{"compound": "hydroxylated α-Al₂O₃(0001) slab bearing 15.3 bridging OH per square nanometer of surface", "system": "loss peak (mostly the O-H stretch of OH bonded to two Al; the higher in wavenumber of 2 such) in the infrared difference spectrum (after less before, reacting groups only, field normal to the surface, 20 cm-1 line width) of the step O-H* + RuCp2 → O-Ru(C5H5)* + CpH, 1.4 nm² surface cell", "method": "r²SCAN+rVV10", "remark": "not checked against measurements; the product may have lower forms", "equivalent single-line IR intensity of the bleach (peak-height basis, per cell) [km/mol]": 25}
{"compound": "a-SiO₂ with 4.1 surface OH sites per nm²", "system": "loss peak (mostly the O-H stretch of weakly hydrogen-bonded OH bonded to Si; the higher in wavenumber of 2 such) in the infrared difference spectrum (after less before, reacting groups only, field normal to the surface, 20 cm-1 line width) of the step O-H* + O-HfBr3* → (O)2HfBr2* + HBr (earlier: HfBr4 binds at O-H and loses Br as HBr), 1.5 nm² surface cell", "method": "r²SCAN+rVV10", "remark": "not checked against measurements; one small patch, and a learned potential made the glass; the product may have lower forms", "equivalent single-line IR intensity of the bleach (peak-height basis, per cell) [km/mol]": 110}
{"compound": "bare Mo(110)", "system": "loss peak (mostly the C-H stretch of CH3 bonded to N; the higher in wavenumber of 2 such) in the infrared difference spectrum (after less before, reacting groups only, field normal to the surface, 20 cm-1 line width) of the step NMe2* → MeN=CH2* + H* (earlier: NMe2 is adsorbed alone), 1.1 nm² cell", "method": "r²SCAN+rVV10", "remark": "not checked against measurements; the product may have lower forms", "equivalent single-line IR intensity of the bleach (peak-height basis, per cell) [km/mol]": 50}